DFT results

Crystal, Symmetry, Case, Functional, Remark, Result
Sr2CoAuC, P4/mmm, -, r²SCAN-L, -, DOS within ~0.2 eV of EF 0.442 states/eV per atom
MgYScNi2, I-4m2, with the lattice vectors of MgYScPt2, HSE06, -, calculated bandgap 0.0 eV
BaNiO3, P63mc, +1% biaxial strain in the (0001) plane, PBEsol, without LO-TO splitting, top zone-centre optical mode 638 cm-1
AgZn2AlO4, I-42m, -, r²SCAN+rVV10, -, formation energy from the elements -1.8 eV/atom
RbBrCl2, R-3m, -, PBEsol, -, lowest Γ-point phonon frequency excluding acoustic modes (imaginary reported as negative) 52.22 cm-1; mean electronic dielectric constant ε∞ 3.396; zero-frequency electronic refractive index (directional average) 1.843; birefringence (ne − no) 0.591
Pb3CdSnS5, R3m, -0.5% uniaxial strain parallel to [0001], HSE06, without LO-TO splitting, top zone-centre optical mode 247 cm-1
Sn3Pb2Si3, Amm2, -, MACE-MPA-0 (machine-learned potential), -, average volume per atom 31 Å³/atom
ZnCd3STe3, Cm, -, HSE06, -, average volume per atom 31 Å³/atom
Li3PSe4, Pmn21, -, HSE06, -, lowest Γ-point phonon frequency excluding acoustic modes (imaginary reported as negative) 44.89 cm-1
MgHg2MnTe4, P-4m2, -, r²SCAN+SOC, not the ground state, largest single-site spin moment (m_max) 4.420 μB; magnitude of the largest atomic orbital magnetic moment 0.015 μB
luzonite-type In3GaAs4, P-43m, -, LDA, -, average volume per atom 26 Å³/atom
CsCdYF6, P312, with the lattice vectors of RbCdYF6, PBEsol, -, ε(0) 6
Nb4VMo, P-3m1, -, HSE06, -, bulk elastic modulus 192 GPa
Li3SbO4, P-43n, -, HSE06, -, hole conductivity effective mass (directional harmonic mean) 1.612 m_e; ω_max(Γ) of the simulation cell 767.6 cm-1
Heusler ZrPd2Al, -, biaxially strained by +3% in the (001) plane, SCAN, -, DOS within ~0.2 eV of EF 0.627 states/eV per atom; Fermi-surface average of vF 4.157 10⁵ m/s; strain-induced change in total energy 11.53 meV/atom; average in-plane stress (tensile positive) 3.848 GPa
Mg2InN, R-3m, -, HSE03, -, DOS within ~0.2 eV of EF 0.181 states/eV per atom; Fermi-surface average of vF 6.105 10⁵ m/s